| Crystal | Space group | Case | Functional | net magnetization [μB per atom] |
|---|---|---|---|---|
| Ir2CoNi | C2/m | +1.5% uniaxial strain along [100], other dimensions held | LDA | 0.54 |